crystal, symmetry, system, method, remark, result
O vacancy near an interface of the Al2O3/SiO2/Si(001) stack, -, "lower Si(001)/a-SiO2 interface (interface 4), 2.6 Å into the a-SiO2, site bonded to 2 Si", hybrid DFT (HSE06), one site in one model; one charge is only metastable; the defect moves or rebonds away from this site; this method missed its lab check; includes rebonding, configuration-coordinate difference ΔQ between the +2 and 0 charge states 13.9 amu^½ Å
Ni at the Σ7 (0001) twist grain boundary in hcp Ru, -, "most stable site, one solute atom per 1.33 nm²", DFT (r2SCAN), -, distance between the nickel solute and its closest ruthenium neighbor 2.46 angstrom; Bader charge of solute Ni 0.00 e; Ni solute Voronoi volume 13.9 Å3
bare W(110) surface, -, "reaction Co(C5H5)(CO)* → Co(C5H5)* + CO* (further dissociation; following CoCp(CO)2 → Co(C5H5)(CO)* + CO*; the grafted Co is bonded to four W of the surface), 1.13 nm² supercell", transition-state theory on r2SCAN+rVV10, not checked against measurements, log10[k(100 °C)/s⁻¹] 7.3; log10[k(200 °C)/s⁻¹] 8.5; log10[k(300 °C)/s⁻¹] 9.4; log10[k(400 °C)/s⁻¹] 10.0
Al(CH3)2Cl* → Al(CH3)Cl* + CH3* on Al-terminated RuAl(100) with 6.5 CH3 nm⁻² preadsorbed, -, supercell area of 1.07 nm², harmonic transition-state theory on r2SCAN+rVV10//rev-vdW-DF2, "the same calculation in rev-vdW-DF2 missed its lab check on clean surfaces' barriers; the saddle has no imaginary mode on a rigid slab; the layer rearranges into a higher form than its reference, and a lower one may exist; may be too fast, as any rise to the separated fragments isn't counted", "base-10 logarithm of the reaction probability per incident gas molecule at 300 °C, if not blocked by the layer -12.9"
monoclinic hafnium(IV) oxide, -, "pair made of O-site S and Hf-site Sr, lowest-energy configuration for each charge state", DD-r2SCAN, not checked against measurements, "algebraically smallest eigenvalue of Pij, the elastic dipole tensor, in the 0 charge state (positive if the crystal expands) 10.8 eV; P2 (q = 0), elastic dipole tensor eigenvalue with P1 ≤ P2 ≤ P3 (positive for expansion) 24.3 eV; largest eigenvalue of the defect force-dipole tensor at charge 0 (positive when the defect expands the lattice) 31.9 eV"
free-standing (011) slab of polar orthorhombic (Pca21) Hf0.5Zr0.5O2 with 8 cation layers, -, "spontaneous polarization along c, Hf/Zr/Hf/Zr plane sequence, 1 OH⁻/37 Å² added to the + face, 1 H⁺/37 Å² to the − face", PBEsol on r2SCAN+rVV10 geometries, not checked against measurements; the bare film is only metastable, "ΔE_rxn per pair of charges added to the faces (clean-slab reference, H2O consumed, exothermic if negative) -2.638 eV"
amorphous In-Ga-Zn oxide (In:Ga:Zn = 1:1:4), -, "Zn atom (bonded to 4 O; 2.50 Å from the defect) at interstitial H (charge -1; as a hydroxyl; nearest metals Zn at 2.5 Å, Zn at 2.5 Å, Zn at 2.5 Å, Zn at 2.8 Å and Ga at 3.2 Å)", DFT (r2SCAN), "such values missed their lab check; a learned potential made the glass; it may ionize in a larger cell; metals trap two of the electrons, and in HSE06 such forms are almost never as stable as charge +1; the sign means little, as η is near 1", ⁶⁷Zn quadrupolar coupling constant C_Q -15.2 MHz; electric field gradient asymmetry parameter 0.97
monoclinic ZrO2, P21/c, "Cl on O's site next to F on O's site, charge +1, spin 1/2, on the O site with 3 Zr at a mean 2.09 Å and the O site with 3 Zr at a mean 2.09 Å, about C1 symmetry, nucleus: Cl with 3 Zr at 2.45 to 2.64 Å, 1 F at 2.61 Å and 3 O at 2.69 to 2.79 Å, part of the defect, 2.45 Å from the atom with the most spin", hybrid DFT (HSE06), the isotropic part lacks core polarization; in a test radical the isotropic part was over 25% off the all-electron value, a_iso(³⁵Cl) -2.82 MHz; axial part b of the chlorine-35 hyperfine interaction (where A∥ = a + 2b) 1.00 MHz
the aqueous reaction SiF3(Si(GeH3)3) + H2O2 → SiF3(OSi(GeH3)3) + H2O, -, "undissociated molecules at 1 mol/L in pure water, no explicit solvent", DLPNO-CCSD(T)/CBS//B3LYP-D4 plus ωB97M-V/SMD solvation, checked against only a few measurements, ΔG_rxn at 25 °C -513.3 kJ/mol
"amorphous mixed oxide of indium, gallium and zinc in the atomic proportions 1:2:1", -, "O atom (bonded to 2 Ga and 2 Zn; 3.69 Å from the defect) at an O vacancy with one H 3.3 Å away (charge -1; as H on metal; the missing O was bonded to 2 Ga and 1 Zn; the metals nearest to the vacant site are In at 1.5 Å, Ga at 1.8 Å, Zn at 2.1 Å, In at 3.2 Å and Ga at 3.3 Å)", LAK on r2SCAN geometries, "such values missed their lab check; a learned potential made the glass; metals trap two of the electrons, and in HSE06 such forms are almost never as stable as charge +1; the sign means little, as η is near 1", NQCC C_Q for ¹⁷O 1.96 MHz
amorphous Ga-Zn oxide (Ga:Zn = 1:1), -, "H atom (neighbours Zn at 1.58 Å (which has 3 O), Ga at 1.79 Å (4 O); nearest O at 2.34 and 2.59 Å) at an O vacancy holding one H (charge 0; as H on metal; the missing O was bonded to 1 Ga and 3 Zn; nearest metals Zn at 1.8 Å, Ga at 1.9 Å, Zn at 1.9 Å, Zn at 2.0 Å and Zn at 3.7 Å)", LAK on r2SCAN geometries, not checked against measurements; a learned potential made the glass; it may ionize in a larger cell; this form is never the stable one in HSE06, ¹H isotropic hyperfine parameter a 92 MHz; smallest-magnitude principal value of the ¹H hyperfine tensor 87.0 MHz; ¹H hyperfine interaction along the principal axis of second-strongest coupling 88.0 MHz; strongest principal hyperfine coupling to the hydrogen-1 nucleus 101 MHz
Ge(100)-(2×1):H with one H per dimer atom, -, "etch step (*Ge)2(*GeH)Ge(OH) + H2O(g) + NH3(g) → (*Ge)2Ge(OH)2 + *GeH2 + NH3(g) (H2O breaking the Ge-Ge dimer bond, with NH3 as the proton's relay), cell area 1.28 nm²", RPBE//r2SCAN+rVV10, not checked against measurements, E(slab with both reactants co-adsorbed) − E(slab) − ΣE(isolated molecules) -0.27 eV
transition state for the gas-phase abstraction reaction SiH3N(CH3)2 + CF3 → SiH3N(CH2)(CH3) + CHF3, -, S = 1/2 pathway, ωB97X-D3(BJ), -, breaking carbon–hydrogen bond distance 1.25 angstrom; breaking-bond C-H MBO 0.69; distance between the C and H atoms of the bond being made 1.53 angstrom; Mayer bond order between the bond-forming C and H atoms 0.34
wurtzite AlN, P63mc, "Ti on Al's site, net spin 0 μB at charge +1 and 1 μB at charge 0", r2SCAN + one-dimensional multiphonon theory with HSE06 coupling, "from an extrapolated curve; other routes probably dominate; such values missed their lab check badly, and real capture can be far faster", electron capture cross section by direct multiphonon emission at 300 K for the defect in charge state +1 5.1e-18 cm²
elementary step NiCl2* → NiCl* + Cl* over Al/Ni-terminated NiAl(110) with 12.8 Al adatoms per nm², -, supercell area of 0.94 nm², RPBE//rev-vdW-DF2, it may split as it lands, barrier height from the adsorbed reactant to the transition state 0.68 eV
cobalt monoaluminide, "Pm-3m, cubic", "P bound to the Al vacancy, P adjacent to 8 Co and 6 Al", DFT (r2SCAN), "run without spin, though r2SCAN would give the crystal moments", minimum P-Co distance 2.35 angstrom; minimum P-Al distance 2.87 angstrom; P offset from the closest perfect-lattice Al position (a vacancy) 0.00 angstrom
c-boron nitride, -, "pair made of B-site Si and a B vacancy defect, charge -1, spin 1/2, about Cs symmetry, nucleus: B with 4 N at 1.52 to 1.59 Å, 1.52 Å from the atom with the most spin", PBEsol on HSE06 geometries, -, ¹¹B isotropic HFCC -12.8 MHz; dipolar hyperfine coupling T of ¹¹B (A∥ = a_iso + 2T) 2.23 MHz; ¹¹B nuclear quadrupole coupling eQV_zz/h 0.51 MHz; N↑ − N↓ in the atom's Voronoi cell -0.002 electrons
wurtzite GaN, P63mc, "As on N's site next to P on N's site, charge +1, spin 1/2, about C1 symmetry, nucleus: Ga with 3 N at 1.92 to 1.93 Å and 1 As at 2.29 Å, 2.29 Å from the atom with the most spin, the lower in isotropic coupling's size of 2 such", r2SCAN on HSE06 geometries, the isotropic part lacks core polarization; in a test radical the isotropic part was over 25% off the all-electron value, gallium-69 contact hyperfine constant -28.8 MHz; Ga-69 dipolar hyperfine constant A_dip (A∥ = A_iso + 2A_dip) -1.57 MHz
hexagonal germanium(IV) oxide, -, "pair made of Ge-site Hf and an O vacancy defect, charge +1, spin 1/2, about C1 symmetry, nucleus: O with 2 Ge at 1.74 to 1.78 Å, 1.78 Å from the atom with the most spin", hybrid DFT (HSE06), this charge is never the stable one, a_iso(¹⁷O) -29.0 MHz; ¹⁷O anisotropic hfi parameter (A∥ − a)/2 -21.9 MHz; CQ(¹⁷O) -6.83 MHz; asymmetry parameter η 0.88; N↑ − N↓ in the atom's Voronoi cell 0.122 electrons; spin-up minus spin-down s occupation in the atom's PAW sphere 0.004 electrons
molybdenum monocarbide, "P-6m2, hexagonal", diffusion of interstitial Ge, DFT (r2SCAN), -, "QB(Ge, TS) from Bader charge analysis 0.25 e; Ge magnetic moment at the saddle point 0 μ_B; transition-state relaxation volume 17.3 Å3; nearest germanium-carbon distance at the transition state 2.01 angstrom; nearest germanium-molybdenum distance at the transition state 2.28 angstrom"
"Cl–Si bond cleavage in adsorbed SiCl on Rh(100), leaving Cl* and Si*", -, -, harmonic transition-state theory on RPBE//rev-vdW-DF2, -, "200 °C forward rate constant, log10(k/s⁻¹) 2.1; 300 °C forward rate constant, log10(k/s⁻¹) 3.9; 400 °C forward rate constant, log10(k/s⁻¹) 5.2; log10 of the reverse rate constant in s⁻¹ at 300 °C, per site at unit coverages 5.8"
α-cristobalite SiO2(101) with 4.9 single silanols per nm², -, "band of the scissor of CH2 bonded to two C (one mode per cell) at the reacting site before the step O-Ru(EtCp)* + N2H4 → O-Ru(NHNH2)* + EtCpH (earlier: Ru(EtCp)(dmpd) binds at O-H and loses dmpd as Hdmpd; dmpd = 2,4-dimethylpentadienyl), 1.6 nm² cell", DFT-PBEsol, "not checked against measurements; another conformer than in r2SCAN+rVV10; rough, from few k-points", total in-plane IR intensity per cell (both components added) 12 km/mol
ruthenia, "P4_2/mnm, tetragonal", "C bound to the Ru vacancy, relative to the defect-free crystal, C adjacent to 3 O, CH4 as C source and H2 as by-product, pure Ru as reservoir for the removed Ru", r2SCAN+rVV10 on rescaled r2SCAN geometries, "not checked against measurements; run without spin, though r2SCAN would give the crystal moments", solution energy without ZPE correction 3.48 eV; energy of dissolution (r2SCAN ZPVE included) 3.00 eV
amorphous In-Ga-Zn oxide (In:Ga:Zn = 5:1:3), -, "In atom (bonded to 5 O; 2.92 Å from the defect) at two interstitial H from a split H2 (charge 0; as one H on metal and a hydroxyl; the metals nearest to either H are Zn at 1.7 Å, Zn at 2.0 Å, In at 2.5 Å, In at 2.6 Å and In at 2.6 Å)", DFT (r2SCAN), not checked against measurements; a learned potential made the glass; with the core hole its sign may differ, initial-state In 1s core-level binding energy shift relative to the In average in the defect-free film -0.10 eV; initial-state chemical shift of the In 1s XPS binding energy from the same atom's defect-free value -0.01 eV